First-principles data

[BEEF-vdW] NbRuFeIn (space group F-43m), +3% biaxial strain in the (001) plane, other dimensions held: density of states within about 0.2 eV of the Fermi level = 0.293 states/eV per atom, mean Fermi velocity = 1.716 10⁵ m/s, energy relative to the unstrained cell = 34.71 meV/atom, mean in-plane stress, positive in tension = 11.45 GPa
[LAK] Ga4NPAs2 (space group P3m1), at 2 GPa: density of states within about 0.2 eV of the Fermi level = 0.048 states/eV per atom